{"compound": "Ba1 Cu1 Mg3", "space_group": "Pm-3m, No. 221", "method": "DFT-r2SCAN", "per-atom electron population of the occupied Ba(5p) states": 6.0, "centroid of the occupied Ba 5p PDOS (E_F = 0) [eV]": -14.08, "per-atom electron population of the occupied Cu(3d) states": 9.9, "centroid of the occupied Cu 3d PDOS (E_F = 0) [eV]": -3.29}
{"compound": "Al1 Au1 Lu1", "space_group": "P-62m, No. 189", "method": "DFT-r2SCAN", "per-atom electron population of the occupied Al(3p) states": 2.5, "centroid of the occupied Al 3p PDOS (E_F = 0) [eV]": -3.04}
{"compound": "TiNbVZn", "space_group": "P4mm", "method": "DFT-r2SCAN", "per-atom electron population of the occupied Zn(3d) states": 9.9, "centroid of the occupied Zn 3d PDOS (E_F = 0) [eV]": -7.16}
{"compound": "Cu2 Ga2 Hf1 Pd2 Zr1", "space_group": "P-4m2, No. 115", "method": "DFT-r2SCAN", "per-atom electron population of the occupied Cu(3d) states": 9.7, "centroid of the occupied Cu 3d PDOS (E_F = 0) [eV]": -3.37, "per-atom electron population of the occupied Ga(4s) states": 1.2, "centroid of the occupied Ga 4s PDOS (E_F = 0) [eV]": -7.10, "per-atom electron population of the occupied Ga(4p) states": 2.7, "centroid of the occupied Ga 4p PDOS (E_F = 0) [eV]": -3.15}
{"compound": "NH4FeBP2O8(OH)", "space_group": "P21/c", "method": "r²SCAN+U", "per-atom electron population of the occupied B(2p) states": 1.1, "barycentre of the filled part of the B 2p band referenced to the valence band edge E_v [eV]": -6.57, "per-atom electron population of the occupied P(3p) states": 1.1, "barycentre of the filled part of the P 3p band referenced to the valence band edge E_v [eV]": -5.23, "per-atom electron population of the occupied O(2p) states": 5.0, "barycentre of the filled part of the O 2p band referenced to the valence band edge E_v [eV]": -3.01}
{"compound": "Nb2 S1 Te3", "space_group": "P3m1, No. 156", "method": "r²SCAN+rVV10", "per-atom electron population of the occupied S(3p) states": 4.4, "centroid of the occupied S 3p PDOS (E_F = 0) [eV]": -3.78}
{"compound": "Au5 Ca12 N2", "space_group": "C2/m, No. 12", "method": "DFT-r2SCAN", "per-atom electron population of the occupied Au(5d) states": 9.9, "centroid of the occupied Au 5d PDOS (E_F = 0) [eV]": -5.04, "per-atom electron population of the occupied N(2p) states": 4.9, "centroid of the occupied N 2p PDOS (E_F = 0) [eV]": -2.65}
{"compound": "Am1 Cu1 O1 S1", "space_group": "P4/nmm, No. 129", "method": "DFT-r2SCAN", "per-atom electron population of the occupied Cu(3d) states": 9.7, "centroid of the occupied Cu 3d PDOS (E_F = 0) [eV]": -2.46, "per-atom electron population of the occupied Am(6d) states": 1.3, "centroid of the occupied Am 6d PDOS (E_F = 0) [eV]": -4.33, "per-atom electron population of the occupied Am(5f) states": 6.3, "centroid of the occupied Am 5f PDOS (E_F = 0) [eV]": -0.88}
{"compound": "Cl6 Cs2 Ge1 Pb1", "space_group": "Fm-3m, No. 225", "method": "r²SCAN+rVV10", "per-atom electron population of the occupied Cs(5p) states": 6.0, "barycentre of the filled part of the Cs 5p band referenced to the valence band edge E_v [eV]": -8.61, "per-atom electron population of the occupied Pb(6s) states": 1.9, "barycentre of the filled part of the Pb 6s band referenced to the valence band edge E_v [eV]": -7.56, "per-atom electron population of the occupied Pb(6p) states": 1.4, "per-atom electron population of the occupied Ge(4s) states": 1.9}
{"compound": "C6H5ClN2O2", "space_group": "P-1", "method": "r²SCAN+rVV10", "per-atom electron population of the occupied N(2p) states": 2.9, "barycentre of the filled part of the N 2p band referenced to the valence band edge E_v [eV]": -6.57, "per-atom electron population of the occupied Cl(3p) states": 5.0, "barycentre of the filled part of the Cl 3p band referenced to the valence band edge E_v [eV]": -3.37}
{"compound": "Co1 Rh1 Sb2", "space_group": "P-3m1, No. 164", "method": "DFT-r2SCAN", "per-atom electron population of the occupied Co(3d) states": 8.1, "centroid of the occupied Co 3d PDOS (E_F = 0) [eV]": -1.69, "per-atom electron population of the occupied Rh(4d) states": 8.5, "centroid of the occupied Rh 4d PDOS (E_F = 0) [eV]": -2.87, "per-atom electron population of the occupied Sb(5s) states": 1.6, "centroid of the occupied Sb 5s PDOS (E_F = 0) [eV]": -10.07}
{"compound": "Ba2 Mg1 Sr6", "space_group": "P-6m2, No. 187", "method": "DFT-r2SCAN", "per-atom electron population of the occupied Ba(5p) states": 6.0, "centroid of the occupied Ba 5p PDOS (E_F = 0) [eV]": -14.54}
{"compound": "Cu1 Ga1 Pt1 Zn1", "space_group": "F-43m, No. 216", "method": "DFT-r2SCAN", "per-atom electron population of the occupied Ga(4s) states": 1.3, "centroid of the occupied Ga 4s PDOS (E_F = 0) [eV]": -7.79, "per-atom electron population of the occupied Ga(4p) states": 2.9, "centroid of the occupied Ga 4p PDOS (E_F = 0) [eV]": -4.40}
{"compound": "In1 Ru2 Y5", "space_group": "I4/mcm, No. 140", "method": "DFT-r2SCAN", "per-atom electron population of the occupied In(5p) states": 2.7, "centroid of the occupied In 5p PDOS (E_F = 0) [eV]": -1.62}
{"compound": "Cl12 Cu5 Pt1", "space_group": "C2/m, No. 12", "method": "r²SCAN+U+rVV10", "per-atom electron population of the occupied Cu(3d) states": 9.6, "barycentre of the filled part of the Cu 3d band referenced to the valence band edge E_v [eV]": -3.27, "per-atom electron population of the occupied Pt(5d) states": 8.0, "barycentre of the filled part of the Pt 5d band referenced to the valence band edge E_v [eV]": -4.99, "per-atom electron population of the occupied Cl(3p) states": 5.4, "barycentre of the filled part of the Cl 3p band referenced to the valence band edge E_v [eV]": -3.71}
{"compound": "α-RhBi4", "method": "r²SCAN+rVV10", "per-atom electron population of the occupied Rh(4d) states": 8.5, "centroid of the occupied Rh 4d PDOS (E_F = 0) [eV]": -2.67, "per-atom electron population of the occupied Bi(6s) states": 1.9, "centroid of the occupied Bi 6s PDOS (E_F = 0) [eV]": -11.06, "per-atom electron population of the occupied Bi(6p) states": 3.0, "centroid of the occupied Bi 6p PDOS (E_F = 0) [eV]": -3.15}